Calculated properties

When P42/nmc tetragonal ZrO2, Sm on 18.8% of cation sites, compensating O vacancies on 4.69% of O sites (stress-free, one quasi-random Zr26Sm6O61 cell) is calculated with r2SCAN+rVV10 (remark: not checked against measurements; the tetragonal cell is distorted, and is tetragonal only on average; the cell is held, and may deform if free; nearer to cubic than to tetragonal), the average high-frequency dielectric constant ε∞ is 4.92.
We ran r²SCAN on t-phase (P42/nmc) Hf0.5Zr0.5O2 with Sn dopants on 6.25% of cation sites and non-charge-compensating vacancies on 3.12% of O sites (stress-free, one quasi-random Hf15Zr15Sn2O62 cell) (remark: not checked against measurements; the tetragonal cell is distorted, and is tetragonal only on average) and found that its average high-frequency dielectric constant ε∞ is 5.04.
When carbon-doped tetragonal-phase ZrO2 (P42/nmc), doping level 6.25% of cation sites (stress-free, one quasi-random Zr30C2O64 cell) is calculated with r²SCAN (remark: not checked against measurements; the tetragonal cell is distorted, and is tetragonal only on average), the average high-frequency dielectric constant ε∞ is 4.88.
When lanthanum- and germanium-doped Pca2_1 ZrO2 with the two dopants on 12.5% and 6.25% of the cation sites respectively and 3.12% of the O sites vacant for charge compensation (stress-free, one quasi-random Zr26La4Ge2O62 cell) is calculated with r2SCAN+rVV10 (remark: not checked against measurements; the polar phase is strongly distorted; a more distorted form of the stress-free polar phase is lower), the average high-frequency dielectric constant ε∞ is 4.85.
When 6.25 cat.% Sr-doped tetragonal (P42/nmc) ZrO2 with charge-compensating vacancies on 3.12% of the oxygen sites and the dopants filling consecutive cation planes perpendicular to the c axis of the polar phase (stress-free, Zr30Sr2O62 cell) is calculated with HSE06 (remark: not checked against measurements; the tetragonal cell is distorted, and is tetragonal only on average), the average high-frequency dielectric constant ε∞ is 4.59.
We ran LDA on P42/nmc tetragonal Hf0.5Zr0.5O2, La on 18.8% of cation sites, compensating O vacancies on 4.69% of O sites (stress-free, one quasi-random Hf13Zr13La6O61 cell) (remark: not checked against measurements; the tetragonal cell is distorted, and is tetragonal only on average; nearer to cubic than to tetragonal) and found that its average high-frequency dielectric constant ε∞ is 5.24.
We ran HSE06 on monoclinic (P21/c) Hf0.5Zr0.5O2 with Er on 12.5% of the cation sites and compensating vacancies on 3.12% of the O sites (stress-free, one quasi-random Hf14Zr14Er4O62 cell) (remark: not checked against measurements) and found that its average high-frequency dielectric constant ε∞ is 4.26.
When polar Pca2₁ HfO2 with cation-site fractions of 6.25% Mg and 12.5% Ta (stress-free, one quasi-random Hf26Ta4Mg2O64 cell) is calculated with r²SCAN (remark: not checked against measurements), the average high-frequency dielectric constant ε∞ is 4.75.
We ran HSE06 on Ca-substituted m-phase HfO2 (P21/c) with a Ca cation fraction of 9.38% and a compensating O-vacancy fraction of 4.69% (stress-free, one quasi-random Hf29Ca3O61 cell) (remark: not checked against measurements) and found that its average high-frequency dielectric constant ε∞ is 4.08.
We ran LDA on N-substituted m-phase ZrO2 (P21/c) with an anion-site N fraction of 6.25% and a compensating O-vacancy fraction of 3.12% (stress-free, Zr32O58N4 cell) (remark: not checked against measurements) and found that its average high-frequency dielectric constant ε∞ is 5.46.
We ran PBEsol on monoclinic P21/c ZrO2 co-doped with Ca (3.12%) and Nb (6.25%) on the cation sublattice (stress-free, one quasi-random Zr29Nb2CaO64 cell) (remark: not checked against measurements) and found that its average high-frequency dielectric constant ε∞ is 5.38.
When P42/nmc-phase HfO2 with 6.25% Al and 3.12% Si cation substitution, compensated by vacancies on 1.56% of the O sites (stress-free, one quasi-random Hf29Al2SiO63 cell) is calculated with LDA (remark: not checked against measurements; the tetragonal cell is distorted, and is tetragonal only on average), the average high-frequency dielectric constant ε∞ is 4.97.
We ran PBEsol on lanthanum- and gallium-doped Pca2_1 Hf0.5Zr0.5O2 with the two dopants on 6.25% and 6.25% of the cation sites respectively and 3.12% of the O sites vacant for charge compensation (stress-free, one quasi-random Hf14Zr14La2Ga2O62 cell) (remark: not checked against measurements) and found that its average high-frequency dielectric constant ε∞ is 5.24.
When P42/nmc tetragonal HfO2, Al on 12.5% of cation sites, compensating O vacancies on 3.12% of O sites (stress-free, one quasi-random Hf28Al4O62 cell) is calculated with PBEsol (remark: not checked against measurements; the tetragonal cell is distorted, and is tetragonal only on average), the average high-frequency dielectric constant ε∞ is 4.85.
When monoclinic HfO2 of space group P21/c doped with La (12.5% of cation sites) and Ti (6.25% of cation sites), compensated by vacancies on 3.12% of O sites (stress-free, one quasi-random Hf26La4Ti2O62 cell) is calculated with LDA (remark: not checked against measurements), the average high-frequency dielectric constant ε∞ is 5.09.
When P42/nmc tetragonal ZrO2, Sb on 18.8% of cation sites, compensating O vacancies on 4.69% of O sites (stress-free, one quasi-random Zr26Sb6O61 cell) is calculated with r2SCAN+rVV10 (remark: not checked against measurements; the tetragonal cell is distorted, and is tetragonal only on average), the average high-frequency dielectric constant ε∞ is 5.30.
We ran HSE06 on tetragonal ZrO2:Lu,Nb (P42/nmc, 3.12% Lu and 3.12% Nb relative to all cations) (stress-free, one quasi-random Zr30LuNbO64 cell) (remark: not checked against measurements) and found that its average high-frequency dielectric constant ε∞ is 4.74.
We ran HSE06 on Dy-substituted m-phase HfO2 (P21/c) with a Dy cation fraction of 18.8% and a compensating O-vacancy fraction of 4.69% (stress-free, one quasi-random Hf26Dy6O61 cell) (remark: not checked against measurements) and found that its average high-frequency dielectric constant ε∞ is 4.12.
We ran LDA on P42/nmc-phase Hf0.5Zr0.5O2 with 12.5% Gd and 6.25% Ce cation substitution, compensated by vacancies on 3.12% of the O sites (stress-free, one quasi-random Hf13Zr13Gd4Ce2O62 cell) (remark: not checked against measurements; the tetragonal cell is distorted, and is tetragonal only on average; nearer to cubic than to tetragonal) and found that its average high-frequency dielectric constant ε∞ is 5.42.
When yttrium- and gadolinium-doped Pca2_1 Hf0.5Zr0.5O2 with the two dopants on 6.25% and 6.25% of the cation sites respectively and 3.12% of the O sites vacant for charge compensation (stress-free, one quasi-random Hf14Zr14Y2Gd2O62 cell) is calculated with r²SCAN (remark: not checked against measurements), the average high-frequency dielectric constant ε∞ is 4.72.
When tetragonal (P42/nmc) Hf0.5Zr0.5O2 with N on 9.38% of the anion sites and compensating vacancies on 4.69% of the O sites (stress-free, one quasi-random Hf16Zr16O55N6 cell) is calculated with r2SCAN+rVV10 (remark: not checked against measurements), the average high-frequency dielectric constant ε∞ is 5.22.
We ran r²SCAN on tetragonal ZrO2:Sc,Nb (P42/nmc, 3.12% Sc and 3.12% Nb relative to all cations) (stress-free, one quasi-random Zr30ScNbO64 cell) (remark: not checked against measurements) and found that its average high-frequency dielectric constant ε∞ is 5.10.
We ran LDA on monoclinic P21/c Hf0.5Zr0.5O2 doped with 37.5% Sn on the cation sites (stress-free, one quasi-random Sn12Hf10Zr10O64 cell) (remark: not checked against measurements; the monoclinic phase is strongly distorted) and found that its average high-frequency dielectric constant ε∞ is 4.98.
We ran HSE06 on cerium-doped tetragonal-phase ZrO2 (P42/nmc), doping level 9.38% of cation sites (stress-free, one quasi-random Zr29Ce3O64 cell) (remark: not checked against measurements) and found that its average high-frequency dielectric constant ε∞ is 4.83.